[LAK] Pt₆AlIn (space group P4/mmm), ordered P4/mmm structure with 67% unlike-atom pairs (remark: doubtful: it includes the strain energy of another functional's geometry): ΔE vs. Fm3̄m order = -14.69 meV/atom
[SevenNet-0 (machine-learned potential)] Sr₂ScRuO₆ (space group P4/mmm), ordered P4/mmm structure with 33% unlike-atom pairs: ΔE vs. Fm3̄m order = 88.97 meV/atom
[DFT (PBEsol)] Cs₂LiLuI₆ (space group P4/mmm), ordered P4/mmm structure with 33% unlike-atom pairs: ΔE vs. Fm3̄m order = 56.66 meV/atom
[hybrid DFT (HSE06)] Ba₂MgMoO₆ (space group P4/mmm), ordered P4/mmm structure with 67% unlike-atom pairs (remark: doubtful: it includes the strain energy of another functional's geometry): ΔE vs. Fm3̄m order = 89.07 meV/atom
[AM05] Ir₂HgGa (space group P4₂/mmc) (remark: doubtful: it includes the strain energy of another functional's geometry): ΔE vs. Fm3̄m order = -63.05 meV/atom
[MS0] MgPd₂Zn (space group Pm3̄m) (remark: doubtful: it includes the strain energy of another functional's geometry): ΔE vs. Fm3̄m order = 6.249 meV/atom
[TM] Ba₂MgWO₆ (space group P4/mmm), ordered P4/mmm structure with 67% unlike-atom pairs: ΔE vs. Fm3̄m order = 96.02 meV/atom
[DFT (PBEsol)] PtNiAl2 (space group P4/mmm), P4/mmm order with 33% unlike pairs (remark: doubtful): ΔE vs. Fm3̄m order = 23.85 meV/atom
[RPA@r2SCAN] Sc₂RuAu (space group P4/mmm): ΔE vs. Fm3̄m order = -75.56 meV/atom
[optB86b-vdW] TaTiW₂ (space group P4₂/mmc) (remark: doubtful: it includes the strain energy of another functional's geometry): ΔE vs. Fm3̄m order = 11.07 meV/atom
[HSE12s] ScCo₂Sn (space group P4/mmm), ordered P4/mmm structure with 67% unlike-atom pairs (remark: doubtful: it includes the strain energy of another functional's geometry): ΔE vs. Fm3̄m order = 223.7 meV/atom
[DFT-LDA] Pb₂NbIrO₆ (space group P4/mmm), ordered P4/mmm structure with 33% unlike-atom pairs (remark: doubtful: it includes the strain energy of another functional's geometry): ΔE vs. Fm3̄m order = 62.83 meV/atom